First-principles data

r²SCAN-L gives Tl substituting for Sn in LiScPdSn (F-43m) (1 in 8) (remark: doubtful: the cell isn't fully relaxed) a substitution energy of 1.2 eV. r²SCAN predicts that the Mn(Al) defect in Ga2AlN3 (Cc, No. 9) (1 of 6 replaced) has a total magnetic moment per cell of 4 μ_B and a largest single-site spin moment (m_max) of 3.365 μ_B. RS-DDH predicts that the Sn(Sb) defect in LiTl2SbCl6 (C2/m, No. 12) (1 of 4 replaced) has a theoretical width of the largest electronic gap close to EF of 1.876 eV, a theoretical occupied-unoccupied gap of 1.726 eV, a total magnetic moment per cell of 1 μ_B and a largest single-site spin moment (m_max) of 0.365 μ_B. r²SCAN+D3(BJ)-ATM predicts that the Hg(In) defect in InAl6Sb7 (R3m, No. 160) (1 of 4 replaced) has a substitution energy of 0.9 eV. GGA-PBEsol predicts that the Zn(Al) defect (site 1 of 3) in Y2Au3Al4Sn (C222, No. 21) (1 of 12 replaced) (remark: doubtful: it relaxed to a cell whose proportions differ from the given one's by over 8%) has a substitution energy of 0.7 eV. HISS gives the (100) surface of Mg3Ru (I4/mmm) (10.2 Å film) a theoretical energy band gap of 0.0 eV. r²SCAN+rVV10 predicts that V substituting for Cr (site 1 of 2) in AgBiCr2O8 (I-4) (1 in 8) has a theoretical width of the largest electronic gap close to EF of 1.503 eV and a theoretical occupied-unoccupied gap of 0.000 eV. MS0 gives Ge substituting for C in CuC2N3 (Cmcm) (1 in 12) (remark: doubtful) a theoretical width of the largest electronic gap close to EF of 1.381 eV. GGA-PBEsol gives Cd3O2Cl2 (P21/c, No. 14) a theoretical energy band gap of 1.2 eV. GGA-PBEsol predicts that La3CoGa3Ge2 (P-62m, No. 189) has a polycrystalline transverse sound velocity of 2.441 km/s and a Debye temperature from elastic constants of 292.1 K. PET-OMat-S+D3(BJ) (machine-learned potential) gives WGaSe4 (C2/m) a bulk elastic modulus of 62 GPa. HSE predicts that the (101) surface of SrRh2Sn2 (I4/mmm) (8.2 Å film) has a theoretical energy band gap of 0.0 eV. SevenNet-l3i5 (machine-learned potential) gives Ba2Ca2Ag4Te3SF4 (I4mm, No. 107) an atomic volume of 23 Å3/atom. GGA-PBEsol predicts that vanadium substituting for calcium in K2NiF4-type dicalcium silicate (1 of 10 replaced) has a substitution energy of 4.6 eV. r²SCAN+D3(BJ)-ATM predicts that the Hf(Al) defect (site 2 of 2) in monocalcium aluminate (P21/m, No. 11) (1 of 8 replaced) has a substitution energy of 3.1 eV. BEEF-vdW gives Pu4BiSb3 (Pm-3m, No. 221) a density of states within about 0.4 eV of the Fermi energy of 3.420 states/eV per atom, a spin polarisation near the Fermi level of 90.74 %, a largest single-site spin moment (m_max) of 5.192 μ_B and a mixing enthalpy with respect to Fm-3m PuBi and Fm-3m PuSb of 14.48 meV atom⁻¹. HSE gives the Ga(Al) defect in Ti2WAl (P4/mmm, No. 123) (1 of 8 replaced) a density of states within about 0.4 eV of the Fermi energy of 0.428 states/eV per atom. r²SCAN+D3(BJ) predicts that the Zn(In) defect (site 2 of 3) in In3GaSe4 (R3m, No. 160) (1 of 12 replaced) has a length of lattice vector a of 3.958 Å, a c-axis lattice parameter of 48.96 Å, a mean dopant–neighbour distance over the 4 closest atoms of 2.498 Å and a change in cell volume per atom of -2.076 %. rev-vdW-DF2 predicts that ScHf3N4 (Pm-3m, No. 221) has a density of states within about 0.4 eV of the Fermi energy of 0.286 states/eV per atom. PET-OMat-S (machine-learned potential) predicts that a neutral Ni-on-Fe antisite (next to 4 B, 8 Co, 2 Fe and 1 Ni) in Fe3Co4NiB4 (Cmm2) (36-atom cell, from the pure elements) has a defect formation enthalpy ΔHf of 0.0 eV. PET-MAD-S 1.6 (machine-learned potential) predicts that Sc3PTe (P21/m, No. 11) has a lowest optical-branch frequency at the BZ center (negative for an imaginary mode) of 83.62 1/cm. vdW-DF2 gives the (100) surface of Ta3Mo5 (I4/mmm, No. 139) (11.2 Å thick film) (remark: doubtful: it includes the strain energy of another functional's geometry) a surface energy of 2.4 J/m2. GGA-PBEsol gives the Te(P) defect in Y6SbP2S3 (C2/m, No. 12) (25% Te doping) a density of states within about 0.4 eV of the Fermi energy of 0.342 states/eV per atom. HSE predicts that C substituting for O in Mg2GeO4 (Fd-3m) (1 in 32) has a substitution energy of 8.0 eV.